Formula	Symmetry	Theory	Result
RuCsBr₆	No. 216	r2SCAN+rVV10	mean Bader effective charge QB of Cs 0.85 e; mean Bader effective charge QB of Ru 1.22 e; mean Bader effective charge QB of Br -0.35 e
TiV₅P₆O₂₄	No. 1	r2SCAN+U	electric field gradient Vzz at Ti -0.83 ×10²¹ V/m²; η of the EFG at Ti 0.64; Ti quadrupolar coupling magnitude 4.97 MHz; highest ν_NQR(Ti) 1.02 MHz
RhOsLaB₂	No. 22	r2SCAN meta-GGA	La-5d N(EF) per eV per La atom 0.33; La-4f N(EF) per eV per La atom 0.050; Os-5d N(EF) per eV per Os atom 0.26; Rh-4d N(EF) per eV per Rh atom 0.22; B-2p N(EF) per eV per B atom 0.13
Ba2Sr5Bi3O2	I4/mmm	r2SCAN+rVV10	volume per atom 31.2 Å3/atom